We ran HSE on S1 Sb4 Se2 Te3 (C2/m, monoclinic) (remark: doubtful: it includes the strain energy of another functional's geometry) and found that its E_mix (ref. Sb4Se3Te3 and Sb4S3Te3, both P-1) is 2.928 meV per atom.